Computed values

[transition-state theory on RPBE with PBEsol's prefactor] a single Au adatom at a B step (with a triangular microfacet) of Rh(111) (remark: the same calculation in r2SCAN+rVV10 missed its lab check on barriers; only a scale, as the barrier is under 3 kT): Γ_hop per path on the terrace at 250 °C = 9.4e+10 s⁻¹, Γ_hop per path on the terrace at 400 °C = 1.6e+11 s⁻¹
[transition-state theory on PBEsol with r²SCAN+rVV10's prefactor] Cr adatom at a close-packed Au(100) step (remark: the same calculation in r2SCAN+rVV10 missed its lab check on barriers): Γ_hop per path on the terrace at 25 °C = 0.21 s⁻¹, Γ_hop per path on the terrace at 100 °C = 98 s⁻¹, Γ_hop per path on the terrace at 250 °C = 110000 s⁻¹, Γ_hop per path on the terrace at 400 °C = 5.3e+06 s⁻¹
[transition-state theory on r²SCAN+rVV10] Bi adatom at a close-packed Al(100) step (remark: this method missed its lab check on barriers): Γ_hop per path on the terrace at 25 °C = 15 s⁻¹, Γ_hop per path on the terrace at 100 °C = 2400 s⁻¹, Γ_hop per path on the terrace at 250 °C = 770000 s⁻¹, Γ_hop per path on the terrace at 400 °C = 1.9e+07 s⁻¹
[transition-state theory on r²SCAN+rVV10 with PBEsol's prefactor] Ti adatom at a close-packed Nb(110) step (remark: this method missed its lab check on barriers; functionals disagree on its spin; the slab's magnetism may be an artefact): Γ_hop per path on the terrace at 25 °C = 1.8e+10 s⁻¹, Γ_hop per path on the terrace at 100 °C = 4.4e+10 s⁻¹
[transition-state theory on RPBE with r²SCAN+rVV10's prefactor] single adatom of Au at a step of type A (square microfacet) on Re(0001) (remark: the same calculation in r2SCAN+rVV10 missed its lab check on barriers): Γ_hop per path on the terrace at 25 °C = 2.5e+09 s⁻¹, Γ_hop per path on the terrace at 100 °C = 9e+09 s⁻¹, Γ_hop per path on the terrace at 250 °C = 3.8e+10 s⁻¹
[transition-state theory on PBEsol] single adatom of Cr at a step of type A (square microfacet) on Pt(111) (remark: the same calculation in r2SCAN+rVV10 missed its lab check on barriers; only a scale, as the barrier is under 3 kT): Γ_hop per path on the terrace at 400 °C = 1.8e+11 s⁻¹
[transition-state theory on r²SCAN+rVV10 with RPBE's prefactor] Al adatom at a close-packed Ni(100) step (remark: this method missed its lab check on barriers): Γ_hop per path on the terrace at 25 °C = 11 s⁻¹, Γ_hop per path on the terrace at 100 °C = 2600 s⁻¹, Γ_hop per path on the terrace at 250 °C = 1.3e+06 s⁻¹, Γ_hop per path on the terrace at 400 °C = 4.2e+07 s⁻¹
[transition-state theory on RPBE with PBEsol's prefactor] single Fe atom adsorbed at the B step edge (triangular microfacet) of Ru(0001) (remark: the same calculation in r2SCAN+rVV10 missed its lab check on barriers): Γ_hop per path on the terrace at 25 °C = 1.9e+08 s⁻¹, Γ_hop per path on the terrace at 100 °C = 1.3e+09 s⁻¹, Γ_hop per path on the terrace at 250 °C = 1.2e+10 s⁻¹, Γ_hop per path on the terrace at 400 °C = 4.1e+10 s⁻¹
[transition-state theory on r²SCAN+rVV10] one adsorbed Mg atom at a B-type step (triangular, {111}-like step face) on Mg(0001) (remark: this method missed its lab check on barriers; only a scale, as the barrier is under 3 kT): Γ_hop per path on the terrace at 25 °C = 1e+12 s⁻¹, Γ_hop per path on the terrace at 100 °C = 1.1e+12 s⁻¹, Γ_hop per path on the terrace at 250 °C = 1.3e+12 s⁻¹, Γ_hop per path on the terrace at 400 °C = 1.3e+12 s⁻¹
[transition-state theory on r²SCAN+rVV10 with PBEsol's prefactor] single adatom of Ni at a step of type A (square microfacet) on Pd(111) (remark: this method missed its lab check on barriers; the slab's magnetism may be an artefact): Γ_hop per path on the terrace at 25 °C = 5.7e+09 s⁻¹, Γ_hop per path on the terrace at 100 °C = 2e+10 s⁻¹, Γ_hop per path on the terrace at 250 °C = 8.2e+10 s⁻¹
[transition-state theory on PBEsol with r²SCAN+rVV10's prefactor] single adatom of Ti at a step of type A (square microfacet) on Os(0001) (remark: the same calculation in r2SCAN+rVV10 missed its lab check on barriers): Γ_hop per path on the terrace at 25 °C = 710000 s⁻¹, Γ_hop per path on the terrace at 100 °C = 1.6e+07 s⁻¹, Γ_hop per path on the terrace at 250 °C = 5.5e+08 s⁻¹, Γ_hop per path on the terrace at 400 °C = 4e+09 s⁻¹
[transition-state theory on PBEsol with r²SCAN+rVV10's prefactor] single In atom adsorbed at the B step edge (triangular microfacet) of Ag(111) (remark: the same calculation in r2SCAN+rVV10 missed its lab check on barriers; only a scale, as the barrier is under 3 kT): Γ_hop per path on the terrace at 25 °C = 1.4e+11 s⁻¹, Γ_hop per path on the terrace at 100 °C = 2e+11 s⁻¹, Γ_hop per path on the terrace at 250 °C = 3.1e+11 s⁻¹, Γ_hop per path on the terrace at 400 °C = 4e+11 s⁻¹
[transition-state theory on PBEsol with r²SCAN+rVV10's prefactor] single Pd atom adsorbed at the B step edge (triangular microfacet) of Cu(111) (remark: the same calculation in r2SCAN+rVV10 missed its lab check on barriers; only a scale, as the barrier is under 3 kT): Γ_hop per path on the terrace at 25 °C = 3.2e+11 s⁻¹, Γ_hop per path on the terrace at 100 °C = 4.5e+11 s⁻¹, Γ_hop per path on the terrace at 250 °C = 6.7e+11 s⁻¹, Γ_hop per path on the terrace at 400 °C = 8.3e+11 s⁻¹